Within a collision-limit estimate on ωB97M-V//PBE0-D3(BJ), the gas-phase reaction Co(MeCp)(C2H4)2 → Co(MeCp)(C2H4) + C2H4 (remark: not checked against measurements; unsure, as CCSD(T) disagrees; at the collision or kT/h limit) is found to have a log10 of an upper bound on the high-pressure rate constant in s⁻¹ (200 °C) of 13.0, a log10 of an upper bound on the high-pressure rate constant in s⁻¹ (300 °C) of 13.1 and a log10 of an upper bound on the high-pressure rate constant in s⁻¹ (400 °C) of 13.1.
Within ωB97X-D3(BJ), gaseous Rh(NH2)⁺ (quartet, cation of: amidorhodium) is found to have a Hirshfeld charge on the Rh atom of 0.81 e, a Hirshfeld charge on the amido ligand of 0.19 e, a Hirshfeld spin population on the Rh atom of 2.23 and a Hirshfeld spin population on the amido ligand of 0.77.
the gas-phase dissociative ionization e⁻ + TiOCl2 → TiCl2 + O⁺ + 2 e⁻ was studied in B2GP-PLYP-D3(BJ)//ωB97X-D3(BJ) (remark: not checked against measurements), where its thermochemical threshold energy at 0 K equals 20.48 eV.
the gas-phase ion-pair formation e⁻ + GeCl3(NiPr2) → GeCl3⁻ + NiPr2⁺ (rearranged) + e⁻ was studied in PBE0-D3(BJ)//ωB97X-D3(BJ) (remark: not checked against measurements), where its thermochemical threshold energy at 0 K equals 4.30 eV.
Within ωB97X-D3(BJ), gaseous WF3(NH2)⁺ (doublet, cation of: amidotrifluorotungsten) is found to have a shortest W-F distance (center to ligand) of 1.811 Å, a longest W-F distance (center to ligand) of 1.817 Å, a W-N distance of 1.857 Å, a smallest F-W-F angle of 110 degrees, a largest F-W-F angle of 124 degrees and a smallest F-W-N angle of 101 degrees.
Within harmonic transition-state theory on rev-vdW-DF2, the reaction CH2NHC* → CH2NC* + H* on Si-terminated CoSi2(111) (remark: this method missed its lab check on barriers) is found to have a log10 of the forward rate constant in s⁻¹ (200 °C) of 0.6, a log10 of the forward rate constant in s⁻¹ (300 °C) of 2.8, a log10 of the forward rate constant in s⁻¹ (400 °C) of 4.4 and a log10 of the backward rate constant in s⁻¹ (300 °C, per site at unit coverages) of 4.4.
Within LAK on r2SCAN geometries, an O atom (bonded to 3 In; 2.89 Å from the defect) at interstitial H (charge -1; as H on metal; nearest metals In at 1.9 Å, In at 1.9 Å, In at 2.8 Å, In at 3.0 Å and In at 3.3 Å) in amorphous In-Ga mixed oxide with a molar In-to-Ga ratio of 2:1 (remark: such values missed their lab check; a learned potential made the glass; usually not the lowest form at this charge; includes a lasting rearrangement of the glass) is found to have a quadrupole coupling C_Q of ¹⁷O of 4.74 MHz.
H interstitial in low-density amorphous InGaZnO4 (4.75 g/cm³) (168-atom sample no. 1) was studied in r2SCAN + transition-state theory (remark: a learned potential made the glass; the activation energy is too high, to judge by measurements), where its activation energy of the defect's diffusivity (charge +1, 100 to 400 °C) equals 1.02 eV and its log10 of the diffusivity's Arrhenius prefactor in cm²/s (charge +1, 100 to 400 °C) equals -2.1.
the F_O defect in a-Ga-Zn-O (Ga/Zn = 1/5) (at an O site originally bonded to Ga at 1.87 Å, Zn at 2.02 Å, Zn at 2.03 Å, Zn at 2.12 Å) was studied in HISS (remark: a learned potential made the glass; not checked against measurements; one site in one model), where its reaction energy of filling the O vacancy (negative if favourable) (from ½F2, charge 0 when empty and +1 when filled, Fermi level at the conduction band minimum) equals -4.57 eV and its reaction energy of filling the O vacancy (negative if favourable) (from ½F2, charge +2 when empty and +1 when filled, Fermi level at the conduction band minimum) equals -5.13 eV.
Within PBE0-D3(BJ), the gas-phase reaction GaH2I → GaH + HI is found to have a magnitude of the transition state's imaginary frequency of 398 cm-1, a Ga-H distance in the transition state (breaking bond) of 1.680 Å, a Ga-I distance in the transition state (breaking bond) of 3.042 Å and a I-H distance in the transition state (forming bond) of 1.938 Å.
the aqueous cleavage of the Ge-N bond of Ge(OH)3-NHGeH3 (a cluster model of germanium oxynitride) by HF2⁻ (3 further explicit waters, etchant at 1 mol/L, associative path) was studied in r2SCAN-D4/SMD//B3LYP-D4 (remark: this method missed its lab check), where its Gibbs energy barrier at 25 °C (largest rise from the reactants or any minimum reached first) equals 34.1 kJ/mol and its log10 of the Eyring rate per bond in s⁻¹ (25 °C, 1 mol/L of etchant) equals 6.8.
a free pair of neutral aluminum and zirconium atoms (lowest electronic state found, relative to the separate atoms) was studied in scalar-relativistic ωB97M-V (remark: not checked against measurements), where its interaction energy (1.1 Å apart) equals 71.28 eV, its interaction energy (1.2 Å apart) equals 46.84 eV, its interaction energy (1.3 Å apart) equals 30.73 eV, its interaction energy (1.4 Å apart) equals 20.24 eV, its interaction energy (1.5 Å apart) equals 13.29 eV and its interaction energy (1.6 Å apart) equals 8.608 eV.
Ni adatom on free-standing O-doped 1H-WS2 monolayer (one upper-face S replaced by O) (where it lands from above) was studied in r2SCAN+rVV10 (remark: this method missed its lab check), where its height above the sheet's mid-plane equals 2.39 Å.
Cu(P(CH3)3)/Cu(111) was studied in rev-vdW-DF2 (remark: this method missed its lab check), where its formation energy (against Cu(s), CH4(g), PH3(g) and H2(g)) equals 0.52 eV.
Within HSE06 ΔSCF on r2SCAN+rVV10 geometries, an O atom (bonded to C and Bi; one of 3 alike) of gaseous tris(tert-butoxo)bismuth (Bi(OtBu)3) (isolated molecule) (remark: its lab check passed, but lacked some of these elements) is found to have a core-level O 1s binding energy (from the vacuum level, calibrated to one measured line) of 535.94 eV and a core-level O 1s binding-energy shift (relative to O bonded to 2 H in gaseous H2O) of -3.96 eV.
Within r2SCAN+rVV10, antipolar Pbca ZrO2 co-doped with 3.12% Al and 3.12% Gd on the cation sublattice and charge-compensated by 1.56% vacancies on the O sublattice (stress-free, one quasi-random Zr30AlGdO63 cell) (remark: not checked against measurements) is found to have an energy relative to the polar Pca21 phase of -13.6 meV per formula unit.
Within B2GP-PLYP-D3(BJ)//ωB97X-D3(BJ), CF3COF → CF2CFO + F (gas phase) (parent molecule: trifluoroacetyl fluoride) (remark: not checked against measurements) is found to have a bond dissociation energy at 0 K of 4.88 eV.
Within r2SCAN, H_O (one H on an O site) in amorphous In-Ga-Zn oxide with In:Ga:Zn = 3:1:2 (charge -1, with H bonded to Zn at 1.68 Å, In at 1.83 Å, and 2.51 Å from the nearest O) (remark: a learned potential made the glass; this method's wavenumbers just missed their lab check) is found to have a highest harmonic wavenumber of H of 1579 cm-1 and a Bader charge of H of -0.43 e.
Within ωB97M-V//ωB97X-D3(BJ), the gas-phase fragmentation [Os(OH)]⁻ → [OH]⁻ + Os (remark: not checked against measurements; includes a large, rough spin-orbit shift) is found to have a dissociation energy at 0 K of 2.93 eV.
Within PBEsol, o-HfO2 (Pca2₁, polar) ((101) film at 0% biaxial strain, single domain, axis 1 the long one and 3 along the polarization as counted from fluorite) (remark: not checked against measurements) is found to have a piezoelectric constant e33 of -1.34 C/m², a piezoelectric constant e31 of -1.53 C/m², a piezoelectric constant e32 of -1.40 C/m², a piezoelectric constant e15 of -0.23 C/m² and a piezoelectric constant e24 of 0.68 C/m².
Within transition-state theory on rev-vdW-DF2//r2SCAN+rVV10, H2O adsorbed on a full inhibitor layer of (dimethylamino)trimethylsilane (bound by SiMe3(NMe2) → SiC3H9* + C2H6N*; 1.3 per nm²) on clean (001) surface of C54-type TiSi2 (1.57 nm² cell, gas at 10 Pa) (remark: r2SCAN+rVV10 missed its lab check on layers' densities and losses; the slab has a lower form) is found to have a log10 of the equilibrium fractional coverage by the intact molecule, ignoring reactions (250 °C) of -5.6.
Within ωB97M-V/C-PCM//B3LYP-D4, the aqueous cleavage of the Si-O bond of Si(CH3)3-OSi(OH)3 (a cluster model of a silylated oxide or low-k film) by water (helped by acetic acid) (3 further explicit waters, etchant at 1 mol/L, direct path with no adduct) (remark: this method missed its lab check; the change with temperature is unreliable) is found to have a log10 of the Eyring rate per bond in s⁻¹ (80 °C, 1 mol/L of etchant) of -3.1.
Within r2SCAN, an O atom (bonded to 3 Ga; 2.60 Å from the defect) at an O vacancy holding two H (charge 0; as two H on metals; the missing O was bonded to 3 Ga; nearest metals Ga at 1.8 Å, Ga at 1.8 Å, Ga at 2.5 Å, Ga at 3.1 Å and Ga at 3.5 Å) in amorphous Ga2O3 (remark: not checked against measurements; a learned potential made the glass; with the core hole its sign may differ) is found to have an initial-state O 1s binding-energy shift (relative to its element's mean in the defect-free film) of -0.07 eV and an initial-state O 1s binding-energy shift (relative to the same atom without the defect) of -0.09 eV.
the elementary step HCN* + * → CN* + H* on Rh(211) was studied in harmonic transition-state theory on optB88-vdW//rev-vdW-DF2 (remark: the same calculation in rev-vdW-DF2 missed its lab check on barriers), where its log10 of the forward rate constant in s⁻¹ (200 °C) equals 10.3, its log10 of the forward rate constant in s⁻¹ (300 °C) equals 10.8, its log10 of the forward rate constant in s⁻¹ (400 °C) equals 11.3, its log10 of the backward rate constant in s⁻¹ (300 °C, per site at unit coverages) equals 6.5 and its log10 of the reaction probability per collision from the gas (300 °C) equals 0.0.
Within ωB97X-D3(BJ), gaseous AlH(OSiH3) (name: hydrido(siloxo)aluminium) is found to have a Al-H distance (center to ligand) of 1.603 Å, a Al-O distance of 1.692 Å and a H-Al-O angle of 116 degrees.
A V_Si center in Si2N2O [Cmc2_1, No. 36] (net spin 0 μB at charge -2 and 1 μB at charge -3, in a metastable form at charge -2) was studied in HISS (remark: a lower electronic state was found; one vibration describes it poorly; such values missed their lab check), where its Huang Rhys factor (charge -2, from the geometry of charge -3) equals 39, its effective phonon energy (charge -2, along the -2/-3 configuration coordinate) equals 60 meV, its Huang Rhys factor (charge -3, from the geometry of charge -2) equals 170 and its effective phonon energy (charge -3, along the -2/-3 configuration coordinate) equals 24 meV.
single yttrium adatom on suspended monolayer InSe without defects was studied in HSE06+rVV10 on r2SCAN+rVV10 geometries (remark: not checked against measurements; a lower state that displaces an atom of the sheet isn't counted), where its barrier to pass through the sheet from its deepest site equals 1.86 eV.
Within rev-vdW-DF2, coherently strained Zn on Ag(110) (remark: the same calculation in r2SCAN+rVV10 missed its lab check on wetting) is found to have an energy per atom to add monolayer 1 from the unstrained bulk metal (negative if it wets) of -0.20 eV, a change in surface energy from the first monolayer, against the bulk metal of -0.27 J/m², a binding energy per atom of the first monolayer against free atoms (positive if bound) of 1.31 eV and an energy per atom to bury the first monolayer under the substrate's top layer of 0.12 eV.
t-Hf0.5Zr0.5O2 (space group P42/nmc) co-doped with 12.5% Gd and 6.25% Ce on cation sites plus 3.12% compensating V_O per O site (stress-free, one quasi-random Hf13Zr13Gd4Ce2O62 cell) was studied in LDA (remark: the same calculation in r2SCAN+rVV10 missed its lab check; the tetragonal cell is distorted, and is tetragonal only on average; nearer to cubic than to tetragonal), where its mean static permittivity (at fixed strain) equals 27.1, its lowest principal static permittivity (at fixed strain) equals 25.4, its middle principal static permittivity (at fixed strain) equals 27.2 and its highest principal static permittivity (at fixed strain) equals 28.7.
Within r2SCAN, Al-substituting Ti at the [001] symmetric tilt Σ5 (310) grain boundary in CsCl-type NiAl (one solute atom per 0.78 nm²) (remark: not checked against measurements; the host has moments that may be an artifact) is found to have a Rice-Wang change in the work of separation per solute atom (negative if embrittling) (solute at its most stable site on either fracture surface) of 0.10 eV, a change in the work of separation per area (solute at its most stable site on either fracture surface) of 0.02 J/m² and a free-surface segregation energy from a substitutional site in bulk NiAl (negative if bound) (solute at its most stable site on either fracture surface) of -0.19 eV.
Within r2SCAN-D4/SMD//B3LYP-D4 with 12 explicit outer waters, the aqueous equilibrium [CdCl3(H2O)3]⁻ + Cl⁻ ⇌ [CdCl4]²⁻ + 3 H2O (remark: the same calculation in ωB97M-V/SMD missed its lab check; the method's mean absolute error on like measurements is 1.9 log units) is found to have a log10 of the binding constant at 25 °C of -3.3.
The Si_Zn-V_Zn associate in B4 ZnO (charge +2, spin 1, about Cs symmetry, nucleus: Zn with 4 O at 1.93 to 2.01 Å, 2.01 Å from the atom with the most spin, mean of 2 alike) was studied in r2SCAN on HSE06 geometries, where its quadrupole coupling eQVzz/h of ⁶⁷Zn equals 11.2 MHz and its net spin on the atom (in its Voronoi cell) equals 0.016 electrons.